LaTeF (space group No. 194) by PET-MAD-S 1.6 (machine-learned potential) → Hill-averaged shear modulus GH 34.11 GPa, Hill-averaged Young's modulus 87.92 GPa, second-order elastic constant C11 135.1 GPa, second-order elastic constant C12 64.51 GPa, second-order elastic constant C13 38.58 GPa, second-order elastic constant C33 91.63 GPa
V3TiC2Ge2 (space group P3m1) by PET-OMat-S (machine-learned potential) → Hill-averaged shear modulus GH 109.2 GPa, Hill-averaged Young's modulus 270.7 GPa, second-order elastic constant C11 295.2 GPa, second-order elastic constant C12 106.3 GPa, second-order elastic constant C13 114.1 GPa, second-order elastic constant C33 297.2 GPa
SrInAlTe4 (space group No. 125) by PET-MAD-S 1.6 (machine-learned potential) → Hill-averaged shear modulus GH 14.61 GPa, Hill-averaged Young's modulus 36.71 GPa, second-order elastic constant C11 38.84 GPa, second-order elastic constant C12 18.94 GPa, second-order elastic constant C13 13.30 GPa, second-order elastic constant C33 59.01 GPa
AgPSnS4 (space group No. 74) by PET-OMAD-S (machine-learned potential) → Hill-averaged shear modulus GH 20.90 GPa, Hill-averaged Young's modulus 56.99 GPa, νH 0.363, longitudinal sound speed in the polycrystalline material 4.661 km s⁻¹, S-wave velocity of the polycrystalline material 2.162 km s⁻¹, Debye temperature from elastic wave velocities 265.0 K